Formula & Symmetry & Case & Functional & Result \\
\hline
Mo8Sn & I4/mmm & - & GGA-PBEsol & atomic volume 16.0 A^3/atom \\
As1 Pb1 Pd5 & #123 & (001) biaxial strain, ε = -0.8% & r²SCAN & ε$_{⊥}$ (normal to the (001) plane) 0.982 % \\
MnPtP & P4/nmm & - & BEEF-vdW & magnetic moment 0.70 μB per atom \\
B1 Ga1 Zr2 & #166 & (11$\bar{2}$0) biaxial strain, ε = -1% & r²SCAN & unit-cell parameter c 20.16 angstrom; theoretical density 6.246 g cm⁻³; mean nearest-neighbour (NN) spacing 2.500 angstrom; minimum first-shell distance around Zr 2.385 angstrom; distance from Zr to its farthest first-shell neighbor 2.409 angstrom; ε$_{⊥}$ (normal to the (11$\bar{2}$0) plane) 0.685 % \\
Rh2NiCuAl4 & Amm2 & on the lattice of Co2NiCuAl4 & r²SCAN & N(E) within ~0.2 eV of E$_{F}$ 0.342 states/eV per atom; VRH shear modulus G 106.3 GPa; E$_{Hill}$ 281.1 GPa; ν$_{H}$ 0.322; longitudinal acoustic velocity (polycrystalline average) 7.263 km s⁻¹; S-wave velocity of the polycrystalline material 3.719 km s⁻¹ \\
Co9 Ti1 V1 W1 & #160 & biaxially strained by -3.6% in the (11$\bar{2}$0) plane, cell otherwise fixed & r²SCAN & mean nearest-neighbour (NN) spacing 2.371 angstrom; minimum first-shell distance around W 2.430 angstrom; distance from W to its farthest first-shell neighbor 2.501 angstrom \\
CH$_{6}$BF$_{4}$N$_{3}$ & #160 & - & HSE06+D3 & effective mass of electrons 2.08 m₀ \\
Ge1 O4 Zr1 & #141 & - & GGA-PBEsol & m$_{h}$* (harmonic average over directions) 2.347 m₀; VRH shear modulus G 84.72 GPa; E$_{Hill}$ 223.4 GPa; elastic tensor component C$_{11}$ 356.2 GPa; elastic tensor component C$_{12}$ 79.51 GPa \\